formula & symmetry & system & functional & remark & result \\
\hline
gas-phase dissociative ionization e⁻ + NbEtCl4 → NbEtCl3 + Cl⁺ + 2 e⁻ & - & - & CCSD(T)//ωB97X-D3(BJ) & not checked against measurements; some of this molecule's thresholds have a large triples correction & minimum energy thermochemically required for the reaction at 0 K 16.11 eV \\
a shorted capacitor of wurtzite Ga0.67Sc0.33N (0001) between B-ended TiB2(0001) electrodes & - & 8 cation planes thick, ordered alloy with zigzag chains of the rarer cation, AlB2-type TiB2 strained to fit the film, single domain, planes counted from the interface that the polarization points away from & r2SCAN+rVV10 & not checked against measurements; the electrode is strained by up to 5.3%; an electrode reconstructed; an interface reacted & out-of-plane polar shift between the cation and anion sublattices at cation layer 7 0.60 Å; out-of-plane polar shift between the cation and anion sublattices at cation layer 8 0.67 Å \\
monoclinic HfO$_{2}$ & P2$_{1}$/c & hafnium-site palladium ($\mathrm{Pd_{Hf}}$), charge -1, spin 1/2, about C1 symmetry, nucleus: Pd with 6 O at 1.97 to 2.24 Å, part of the defect and with the most spin & DD-PBE0 on HSE06 geometries & - & N↑ − N↓ in the atom's Voronoi cell 0.657 electrons \\
orthorhombic ZrPbO$_{3}$ & - & lead-site hafnium ($\mathrm{Hf_{Pb}}$), Wyckoff site 4g, coordinated by 4 O atoms, average bond length 2.50 Å & r2SCAN with HSE06 band edges & spin-orbit coupling matters here, and is left out; less sure for a partly filled d or f shell; the host's gap is unsure & (0/2+) level relative to the valence band maximum 3.24 eV; (0/2+) level's depth below the conduction band minimum 0.62 eV \\
wurtzite GaN & - & nitrogen–germanium defect pair ($\mathrm{N_{i}}$–$\mathrm{Ge_{Ga}}$), spin magnetic moments of 1 and 0 μB in charge states +1 and 0, respectively & DD-r2SCAN & from an extrapolated curve; such barriers missed their lab check, and real ones can be far lower & ΔE$_{b}$ for hole capture, q = 0 (classical, from potential energy curves along the configuration coordinate) 0.41 eV \\
CoSi & P213 & free-standing 1.75 nm thick (100) film, 32 atomic layers, both faces Co/Si-terminated and cut 0.87 Å above the next Co/Si layer, with 5.2 O atoms/nm² adsorbed in an ordered layer on the top face & PBEsol on rescaled r2SCAN geometries & this method missed its lab check on elements' work functions & work function Φ averaged over both faces 4.95 eV \\
amorphous mixed oxide of indium, gallium and zinc in the atomic proportions 2:3:1 & - & Ga atom (with a share of the trapped electrons; neighbours O at 1.90, 1.94 and 1.96 Å; nearest metal In at 2.65 Å; 4.07 Å from the defect) at interstitial H (charge -1; as a hydroxyl; nearest metals Ga at 2.3 Å, Ga at 2.4 Å, In at 2.7 Å, In at 2.8 Å and In at 3.0 Å) & HSE06 on r2SCAN geometries & such values missed their lab check; a learned potential made the glass; metals trap two of the electrons, and in HSE06 such forms are almost never as stable as charge +1; includes a lasting rearrangement of the glass & C_Q (e²qQ/h) of ⁷¹Ga -32.9 MHz; electric field gradient asymmetry parameter 0.59 \\
an O vacancy with added 2 H near the interface of amorphous SiO2 on amorphous InGaZnO4 (model 2) & - & 1.2 Å into the amorphous InGaZnO4 from interface 1 & r²SCAN & one site in one model; one charge is only metastable; the passivant doesn't stay bonded at the defect; the defect moves or rebonds away from this site; includes a wider rearrangement of the stack; an unsure charge correction; the same calculation in HSE06 missed its lab check & trap energy E$_{T}$ − E$_{V}$ for the +4/+3 transition, with respect to the a-InGaZnO$_{4}$ valence band 5.39 eV; trap energy E$_{T}$ − E$_{V}$ for the +4/+2 transition, with respect to the a-InGaZnO$_{4}$ valence band 2.88 eV \\
SiO2 on 4H-SiC(11-20) & - & Si atom (bonded to 3 O at 1.62 to 1.64 Å and 1 Si at 2.52 Å; 1.4 Å from the defect's centre; 3.1 Å into the amorphous SiO2 from the interface) at an O vacancy (charge 0; 2.2 Å into the amorphous SiO2 from the interface) in a stack & HSE06 ΔSCF & atoms' shifts narrowly missed their lab check; one small model of the interface; the frozen core made Si's shifts 12% too large in test molecules; includes this model's interface dipole & Si 2p binding energy minus its average over interior sites of the 4H-SiC without the defect 1.79 eV \\
O vacancy near the amorphous SiO$_{2}$/β-Ga$_{2}$O$_{3}$(-201) interface & - & 0.4 Å into the amorphous SiO2 from interface 1, total charge +2, reaction: H in the O vacancy + H on a nearby anion → the vacancy + H2 & HISS + transition-state theory with a kT/h prefactor & one path at one site in one model; an end point may not be fully relaxed; more than one step, with one saddle converged; the reactants have a lower arrangement; not checked against measurements & log10 of the ZPE-corrected forward rate constant in s⁻¹ at 125 °C 6.5; log10 of the ZPE-corrected forward rate constant in s⁻¹ at 400 °C 9.4 \\
cubic rocksalt (B1) AlN with zinc and germanium substituting 4.17% and 4.17% of the cations, respectively & - & fully relaxed, single Al$_{44}$Zn$_{2}$Ge$_{2}$N$_{48}$ SQS & HSE06 on r2SCAN+rVV10 geometries & not checked against measurements & ΔE$_{VBM}$ with respect to the wurtzite phase (aligned at anion sites) 0.65 eV; E$_{CBM}$ − E$_{CBM}$(wurtzite), aligned at the anions -0.01 eV \\
SrO termination of the clean tetragonal SrTiO$_{3}$(001) surface & - & etch step SF4(g) → F (on 2 Sr) + F (on 3 Sr and 1 Ti) + SF2 (on 2 O and 2 Sr), with the surface's Ti-O, Sr-O and Sr-O parted (SF4 breaking its S-F bond), periodic surface cell, 1.21 nm² in area & HSE06-D3(BJ)//r2SCAN+rVV10 & not checked against measurements; the path starts from an adduct; the saddle covers only a later part of the step & activation barrier relative to the initial state 0.05 eV; energy of the TS referenced to the separated reactants -2.66 eV \\
bare WC(0001), ending in W & - & ordered monolayer of the amine C12H27N (R-NH2 → RNH2*, R = dodecyl), grafting density 5.47 molecules/nm², 2 per simulation cell & r2SCAN+rVV10 on rev-vdW-DF2 geometries & not checked against measurements & ΔE$_{rxn}$ per molecule (vs uncoated surface + gas, negative if favourable) -2.01 eV; surface work function prior to functionalisation 5.15 eV \\
HfZrO4 & Pc & Al on Hf's site next to Si on Hf's site, polar orthorhombic phase, Hf and Zr in alternate (001) planes, charge -1, atom: Al with 6 O at 1.88 to 2.01 Å, part of the defect & PBEsol ΔSCF on r2SCAN geometries & such values missed their lab check, which had only other elements & Al 2p BE shift referenced to the aluminum-on-hafnium defect with charge -1 -0.16 eV \\
an As vacancy near the interface of Al2O3 on In0.5Ga0.5As(110) & - & 9.1 Å into the In0.5Ga0.5As from interface 2, the lower (110) face of In0.5Ga0.5As against Al2O3, at a site bonded to 2 Ga + 2 In & HISS & one site in one model; shallow levels aren't counted & charge state with the lowest formation energy at every Fermi level in the In$_{0.5}$Ga$_{0.5}$As gap 1 e \\
amorphous mixed oxide of indium, gallium and zinc in the atomic proportions 2:1:2 & - & 13 O atoms (those within 4 Å of the defect) at an O vacancy holding one H (charge +1; as H on metal; the missing O was bonded to 2 In and 1 Zn; nearest metals In at 2.1 Å, Zn at 2.5 Å, Zn at 2.6 Å, In at 2.7 Å and Zn at 3.2 Å) & r²SCAN & not checked against measurements; a learned potential made the glass; without the cell's charged background, about 0.2 eV higher per unit of positive charge & average defect-induced change in the initial-state O 1s binding energy of the same atoms -0.03 eV \\